Calculated properties

compound, space group, method, hole effective mass mh* at 17° from the (001) normal [m₀], effective hole mass parallel to b [m₀]
MgMn3TiO8, "C2/m, monoclinic", r2SCAN+U, 1.5, 3.6